{"formula": "a-SiO2 (4.1 OH/nm²)", "case": "isopropoxodimethylaluminium adsorbed on a full inhibitor layer of (dimethylamino)trimethylsilane (bound by SiMe3(NMe2) + H* → SiC3H9* + C2H7N; 2.8 per nm²), 1.45 nm² of surface per supercell", "xc": "transition-state theory on rev-vdW-DF2//r2SCAN+rVV10", "remark": "not checked against measurements; one patch of a glass that a learned potential made; the slab has a lower form; with estimated vibrations", "log10(k_des/s⁻¹) for molecular desorption at 150 °C": 12.7}